Simulation summary

| Formula | Space group | Case | Theory | Net magnetic moment [μB/atom] |
|---|---|---|---|---|
| NiMn | R-3m, no. 166 | - | SCAN+rVV10 | 1.98 |
| CoCu5 | Cmmm | on the lattice of PdCu5 | HSE06 | 0.32 |